Task: estimate the r2SCAN result for GaLa2Zn2 (C2/m).
Answer: ρλ product along the least favorable axis 37.7 ×10⁻¹⁶ Ω m² and current spin polarisation P 2 %

Task: estimate the r2SCAN shifted to the HSE06 gap with spin–orbit coupling result for BaPbSe4Sn2 (P2/m).
Answer: long-wavelength index of refraction 4.43, optical permittivity ε_opt 19.7, 589 nm refractive index 4.47, double refraction at long wavelengths 0.095, birefringence (λ = 589 nm) 0.130 and E_onset (direct absorption, α = 1/μm) 0.33 eV

Task: estimate the r2SCAN result for Ir2SrZn (R-3m).
Answer: L* (CIELAB colour) 71, CIELAB red-green coordinate a* 6, CIELAB b* (+ yellow, − blue) 1 and chroma (C*ab) 6

Q: What does r2SCAN give for MgSc2 (Cmcm)?
A: The ρλ product along the least favorable axis is 42.4 ×10⁻¹⁶ Ω m² and the current spin polarisation P is -6 %.